| compound | space group | case | method | remark | result |
|---|---|---|---|---|---|
| an O vacancy holding two H in amorphous Ga2O3 | - | - | DFT (r2SCAN) | a learned potential made the glass; not checked against measurements | standard deviation over sites of the reaction energy per H of filling the vacancy from H2 gas (charge 0 when empty and 0 when filled, Fermi level at the conduction band minimum) 0.07 eV; standard deviation over sites of the reaction energy per H of filling the vacancy from H2 gas (charge +2 when empty and 0 when filled, Fermi level at the conduction band minimum) 0.41 eV |
| rock salt Al0.83Sc0.17N with Ga on 33.3% of the cation sites | - | stress-free, one quasi-random Al24Ga16Sc8N48 cell | r2SCAN+rVV10 | - | effective coordination number of N 5.9; mean bond length of N 2.084 Å |
| ZrSi2 | #63 | substitutional Co (Co_Zr) in the off-centre configuration | RPBE + defect scattering theory | not checked against measurements | residual resistivity in the dilute limit (averaged over directions) 75.8 μΩ cm per at.% |
| amorphous Si2N2O (1.7 NH2/nm², 3.4 OH/nm², 3.4 NH/nm²) | - | reaction Mo(CO)6 → Mo(CO)5* + CO, supercell area 1.18 nm², p_gas = 10 Pa | transition-state theory on HSE06-D3(BJ)//r2SCAN+rVV10 | r2SCAN+rVV10 missed its lab check on sticking probabilities; its edge-sharing tetrahedra may be unusually reactive; one patch of a glass that a learned potential made; the slab has a lower form | Arrhenius activation energy of the reaction from the adsorbed state (250 °C) 1.21 eV; log10 of the rate constant of the reaction from the adsorbed state in s⁻¹ (250 °C) 1.5; log10 of the reverse rate constant in s⁻¹ (250 °C) 8.0; log10 of the reaction probability per collision (250 °C) -9.7 |
| an interstitial O2 molecule in amorphous In-Ga-Zn oxide (In:Ga:Zn = 1:3:2) | - | charge -2, as a peroxide ion, with O bonded to Ga at 2.06 Å, Ga at 2.15 Å, and O bonded to Ga at 1.99 Å, In at 2.47 Å | DFT (r2SCAN) | a learned potential made the glass | O-O bond length 1.490 Å; highest harmonic wavenumber of the defect's atoms, with the host held 832 cm-1; mean Bader charge of that O -0.71 e |
| pair of neutral V and Rb atoms in vacuum | - | lowest potential curve found, separated-atom asymptote set to zero | scalar-relativistic CCSD(T) | not checked against measurements | interaction energy (0.35 Å apart) 4076.7 eV; interaction energy (0.4 Å apart) 2784.9 eV; interaction energy (0.45 Å apart) 1968.5 eV; interaction energy (0.5 Å apart) 1440.8 eV; interaction energy (0.6 Å apart) 834.1 eV; interaction energy (0.7 Å apart) 508.8 eV |
| TiI4 adsorbed on hydroxylated anatase TiO2(001), with 4.7 terminal OH per nm² | - | coverage 0.78 per nm², intact | r2SCAN+rVV10 | not checked against measurements; the real surface's reconstruction is left out | adsorption energy (negative if bound) -0.85 eV |
| a Si vacancy near the interface of pseudomorphic Si0.5Ge0.5 on Si(001) | - | 3.4 Å into the Si from interface 1, at a site bonded to 4 Si, Fermi level at the VBM of Si0.5Ge0.5, against Si | HISS | one site in one model; not checked against measurements | formation energy (charge +2) 5.17 eV; formation energy (charge +1) 4.83 eV; formation energy (charge 0) 4.79 eV; formation energy (charge -2) 5.80 eV |
| gaseous AlFBr | - | name: bromofluoroaluminium | ωB97M-V without VV10//ωB97X-D3(BJ) | not checked against measurements | mean static electronic polarizability 8.03 Å³ |
| RuF⁻ + H dissociation channel of electron attachment to an isolated RuHF molecule | - | - | ωB97M-V//ωB97X-D3(BJ) | not checked against measurements; a ground state's spin is unsure | thermochemical threshold energy at 0 K 1.42 eV |
| trifluoroacetylacetone (enol) adsorbed on Si(100)-(2×1), with one Cl on each dimer atom | - | 0.85 intact molecules per nm² | ωB97M-V//r2SCAN+rVV10 | not checked against measurements | adsorption energy (negative if bound) -0.43 eV |
| Al-doped rutile TiO2 with 4 Al replacing Ti and 2 O vacancies per 16 formula units | - | most stable configuration found, fully relaxed, C2/m symmetry, ideal rutile axes, a ≤ b | DFT-LDA | not checked against measurements | lattice constant a 4.508 Å; lattice constant b 4.529 Å; lattice constant c 2.907 Å; volume per formula unit 29.64 Å³; largest deviation of a cell angle from 90° 2.6 degrees |
| amorphous InGaO_x (In/Ga = 2/1) | - | O atom (bonded to 2 In and 2 Ga; to 1 In and 2 Ga without the defect; 2.85 Å from the defect) at an O vacancy holding one H (charge -1; as H on metal; the missing O was bonded to 2 In and 1 Ga; nearest metals In at 1.4 Å, In at 1.9 Å, Ga at 2.2 Å, In at 3.4 Å and In at 3.4 Å) | DFT (r2SCAN) | such values missed their lab check; a learned potential made the glass; metals trap two of the electrons, and in HSE06 such forms are almost never as stable as charge +1 | quadrupole coupling C_Q of ¹⁷O 2.46 MHz; field-gradient asymmetry η 0.54 |
| gas-phase reaction ZnMe(acac) → Zn(acac) + Me | - | acac: acetylacetonato | PBE0-D3(BJ) | the same calculation in ωB97M-V missed its lab check | bond dissociation enthalpy at 298 K 301.6 kJ/mol; reaction entropy at 298 K and 1 bar 143 J/(mol K) |
| ZnBr* → Zn* + Br* on Mo(110) | - | - | rev-vdW-DF2 | this method puts whole depositions too far uphill | reaction energy (each species adsorbed separately) -0.63 eV |
| gas-phase reaction WBr5 + H2 → WHBr4 + HBr | - | - | PBE0-D3(BJ)//ωB97M-V | not checked against measurements; spin-orbit coupling is treated only roughly | activation enthalpy at 298 K (one step, from separated reactants) 77.1 kJ/mol |
| SiI* → I* + Si* on Si-terminated tetragonal WSi2(112) | - | - | rev-vdW-DF2 | - | Si-I distance in the transition state (breaking bond) 2.59 Å; magnitude of the transition state's imaginary frequency (rigid slab) 25 cm-1; net Bader charge on the adsorbate in the transition state -0.13 e; zero-point correction to the forward barrier -0.01 eV |
| gaseous As(iPr)Cl2 | - | name: dichloro(isopropyl)arsine | CCSD(T)//ωB97X-D3(BJ) | not checked against measurements | adiabatic ionization energy 9.10 eV; adiabatic electron affinity 1.38 eV; anion vertical detachment energy 3.33 eV |
| AlH(CH3)F on Al/Rh-terminated RhAl(110) | - | - | detailed balance with unit sticking on RPBE//rev-vdW-DF2 | the same calculation in rev-vdW-DF2 missed its lab check on binding energies | log10 of the desorption rate constant in s⁻¹ (200 °C) -3.5; log10 of the desorption rate constant in s⁻¹ (300 °C) 0.1; log10 of the desorption rate constant in s⁻¹ (400 °C) 2.6 |
| the reaction Ti(CH3CH(CH3)OH)(CH3CH(CH3)O)2(NH2)* → Ti(CH3CH(CH3)O)2(NH2)* + CH3CH(CH3)OH* on N/Ti-terminated TiN(100) | - | - | rev-vdW-DF2 | this method puts whole depositions too far uphill | reaction energy (each species adsorbed separately) 0.41 eV |
| gas-phase DEA reaction CO2 + e⁻ → CO + O⁻ | - | - | r2SCAN-D4//ωB97X-D3(BJ) | not checked against measurements | thermochemical threshold energy at 0 K 4.36 eV |
| 4H-SiC | #186 | Si-on-C antisite defect (SiC), charge-state-specific ground-state geometry | hybrid DFT (HSE06) | not checked against measurements | transition level above the valence band top at a hydrostatic volume change of -1.5% (+1/0) 0.403 eV; transition level above the valence band top at a hydrostatic volume change of +1.5% (+1/0) 0.359 eV; transition level above the valence band top at -2% biaxial strain in the (001) plane (+1/0) 0.450 eV; transition level above the valence band top at -1% strain under uniaxial stress along [100] in the most favourable orientation (+1/0) 0.401 eV; transition level above the valence band top at +1% strain under uniaxial stress along [100] in the most favourable orientation (+1/0) 0.368 eV |
| low-density amorphous InGaZnO4 (5.53 g/cm³) with one O atom replaced by F | - | on O site, pre-defect bond distances to Zn/In/In = 1.96/2.05/2.07 Å, EC − EF = 0, w.r.t. ½F2 and ½O2 | DD-PBE0 | a learned potential made the glass; not checked against measurements; one site in one model; the ion has left its site, so it's more like an interstitial near a neutral vacancy | formation energy (charge -1) -1.14 eV |
| aqueous conversion of [Sn(HO2)(OH)3(H2O)2] (octahedral, singlet, ligand bound by 1 O, protonated at O) to [Sn(HO2)(OH)3(H2O)] (trigonal bipyramidal, singlet, ligand bound by 1 O, protonated at O) | - | balanced by liquid water; ligand, in any protonation state: peroxide | PBE0-D3(BJ)/SMD//B3LYP-D4 with no outer waters | not checked against measurements | standard Gibbs energy change at 25 °C 6.7 kJ/mol |
| Zr3Al4C6 | #166 | relaxed using the r2SCAN functional | HSE06 + Boltzmann transport with a constant mean free path | the same calculation in r2SCAN missed its lab check; a component's sign depends on the scattering that is assumed; may not be converged; so anisotropic that a polycrystal's value can lie far from the mean | ordinary weak-field Hall coefficient at 295 K (negative if electron-like) (field along a) 15.8 ×10⁻¹⁰ m³/C; ordinary weak-field Hall coefficient at 295 K (negative if electron-like) (field along c) 1.28 ×10⁻¹⁰ m³/C; ordinary weak-field Hall coefficient at 295 K (negative if electron-like) (averaged over directions) 10.9 ×10⁻¹⁰ m³/C |
| tetragonal (P42/nmc) ZrO2:Ba with Ba at a cation-site fraction of 3.12% and compensating V_O at an O-site fraction of 1.56% | - | film constrained in plane to the (111) net of the polar phase, biaxially strained by 0%, own lowest-energy orientation, alloy modeled by one Zr31BaO63 SQS | HSE06 on r2SCAN+rVV10 geometries | not checked against measurements | computed band gap (counting any defect levels) 5.53 eV |
| reaction Sc(acac)3(g) + 3 [Al(CH3)2Cl]2(g) → Al3Sc(s) + 3 Al(acac)Cl2(g) + 4 CH3CCH(g) + 10 H2(g) | - | acac: acetylacetonate | optB88-vdW//rev-vdW-DF2 | this method missed its lab check, putting depositions too far uphill | electronic reaction energy 14.14 eV; reaction free energy with each gas at 1 bar (200 °C) 4.93 eV; reaction free energy with each gas at 1 bar (300 °C) 3.40 eV; reaction free energy with each gas at 1 bar (400 °C) 1.87 eV |
| incorporated water (one molecule, as H2O or two hydroxyls) in amorphous In-Ga-Zn-O with [In]:[Ga]:[Zn] = 10:1:1 | - | at a site beside a void where it rests at charge 0 as two hydroxyls, with O bonded to Zn at 2.11 Å, In at 2.16 Å, In at 2.26 Å, and O bonded to Zn at 2.10 Å, In at 2.14 Å, In at 2.39 Å, Fermi level at the conduction band minimum, against water vapour | hybrid DFT (HSE06) | a learned potential made the glass; not checked against measurements, and a related check on crystals missed; without dispersion; one site in one model | formation energy (charge 0) -0.96 eV |
| amorphous Al2O3 with 7.2 OH per nm² | - | reaction O-H* + RuCpEt(CO)2 → O-RuEt(CO)2* + CpH (RuCpEt(CO)2 = dicarbonyl(cyclopentadienyl)(ethyl)ruthenium), 1.11 nm² cell | ωB97M-V//r2SCAN+rVV10 | r2SCAN+rVV10 missed its lab check on barriers; a higher saddle may lie on the way; includes a surface proton's move; one patch of a glass that a learned potential made; the slab has a lower form | activation barrier (from the adsorbed state) 1.64 eV |
| interstitial-type H defect near the boundary of non-crystalline HfO2 on non-crystalline InGaZnO4 | - | 5.4 Å into the amorphous InGaZnO4 from interface 2, bonded to 1 O at charge +1, bonded to 1 O at charge -1, Fermi level at the VBM of amorphous InGaZnO4, against H2 molecules | hybrid DFT (HSE06) | one site in one model; the H stays a proton, with its electrons on the stack's own atoms; not checked against measurements | formation energy (charge 0) 0.57 eV; formation energy (charge -1) 2.92 eV |
| AsH3 adsorbed on bare α-quartz SiO2(0001), closed by siloxane bridges | - | coverage 0.70 per nm², intact | rev-vdW-DF2//r2SCAN+rVV10 | not checked against measurements | adsorption energy (negative if bound) -0.17 eV |
| AlN(0001) with a mixed 3:1 NH2:NH3 termination, one group on every top Al atom | - | reaction N-H* + Hf(MeCp)2Me2 → N-Hf(MeCp)Me2* + MeCpH (Hf(MeCp)2Me2 = dimethylbis(methylcyclopentadienyl)hafnium), supercell area 1.00 nm², p_gas = 10 Pa | transition-state theory on HSE06-D3(BJ)//r2SCAN+rVV10 | r2SCAN+rVV10 missed its lab check on sticking probabilities; a higher saddle may lie on the way; a lower path may exist; crowded by its periodic images; the polar slab has an unscreened field; with estimated vibrations | log10 of the rate constant of the reaction from the adsorbed state in s⁻¹ (250 °C) -12.7 |